DFT results

With r2SCAN+rVV10, we obtain for H2I4PrTb in P-6m2, hexagonal an enthalpy of formation of -1.42 eV per atom.

Calculations on Y6Cu5 in Immm with DFT (r2SCAN) yield a ρλ product along the least favorable axis of 30.4 ×10⁻¹⁶ Ω m².

Calculations on Ag2Cl4Pd in Cmce, orthorhombic with DFT (r2SCAN) yield an E_above_hull of 2 meV atom⁻¹, an atomization energy per atom of 2.80 eV per atom and a volumetric mass density of 4.66 g/cm3.

With DFT (r2SCAN), we obtain for Sc2Hf in Cm a V/N of 23.7 Å³ per atom.

With DFT (r2SCAN), we obtain for Fe3PtSc2 in P6_3/mmc, hexagonal an enthalpy of formation of -0.48 eV per atom.

With DFT (r2SCAN), we obtain for Ge2Na3PaS6 in C2/m, monoclinic an E_above_hull of 47 meV atom⁻¹, an atomization energy per atom of 4.11 eV per atom, a volumetric mass density of 4.01 g/cm3 and a ΔE_f with SOC of -1.194 eV per atom.

With DFT (r2SCAN), we obtain for Ca3LaO6Rh in R-3c, rhombohedral an electric field gradient V_zz at Ca of -2.80 ×10²¹ V/m², a η of the EFG at Ca of 0.16, an absolute value of the nuclear quadrupole coupling constant of calcium of 2.76 MHz, a highest NQR transition frequency for Ca of 0.591 MHz, an electric field gradient V_zz at La of -36.5 ×10²¹ V/m² and a η of the EFG at La of 0.00.

With DFT (r2SCAN), we obtain for Ga2MgPd in Cmcm, orthorhombic a wavelength of the dip in R(λ) of 520 nm and a R at the reflectance dip of 55 %.